First-principles data

Q: What does r2SCAN+rVV10 give for the Mo monomer on Cu(111) with a quarter of the first-layer atoms replaced by Pd (remark: the added element's arrangement is assumed)?
A: The shortest adatom–Cu bond length at the saddle point of the hop with the lowest activation energy is 2.49 angstrom, the height above the topmost atom of the clean surface at the saddle point of the lowest-barrier hop is 2.07 angstrom, the Bader charge at the transition state of the lowest-barrier hop is 0.47 e and the magnitude of the Hirshfeld atomic spin population N↑ − N↓ of the adatom at the easiest hop's saddle point is 4.29 μB.